First-principles data

When CuInO₂ (No. 194) (in the unit cell of CuScO₂) is calculated with GGA-PBEsol, the bulk modulus K is 190 GPa. When Ni₃WO₆ (No. 146) is calculated with PET-OMat-S (machine-learned potential), the bulk modulus K is 162 GPa. When InGaAlSb₃ (No. 44) is calculated with PET-OMat-S (machine-learned potential), the bulk modulus K is 42 GPa. When Al3B5N4As4 (Cm) is calculated with PET-MAD-S 1.6 (machine-learned potential), the bulk modulus K is 74 GPa. When rock-salt YAs (Fm-3m) is calculated with MACE-MPA-0 (machine-learned potential), the bulk modulus K is 76 GPa. We ran GGA-PBEsol on RuCoSi₂ (No. 123) and found that its bulk modulus K is 256 GPa. We ran rev-vdW-DF2 on Ba₂Bi₂Se₅ (No. 164) and found that its bulk modulus K is 38 GPa. When ZnGeN₂ (No. 160) is calculated with PET-MAD-S 1.6 (machine-learned potential), the bulk modulus K is 160 GPa.